With DFT-r2SCAN, we obtain for tetragonal ordered GaSb₀.₄As₀.₆ (I-4m2) (remark: doubtful) a wavenumber of the lowest-lying optical phonon at the Brillouin zone centre (negative if imaginary) of 50.64 cm^-1.

Calculations on tetragonal Pd₂GaSi (P4/mmm) with WC (remark: doubtful: it includes the strain energy of another functional's geometry) yield a formation energy of -0.5 eV atom⁻¹.

Calculations on rhombohedral ZnIn₂SnO₆ (R3) (-1.2% [0001] uniaxial strain) with DFT-r2SCAN (remark: without LO-TO splitting) yield a highest phonon wavenumber at q = 0 (without LO–TO splitting) of 639 cm^-1.

Calculations on CuHg2BS4 (I-4) with DFT-PBEsol yield a compression modulus of 84 GPa.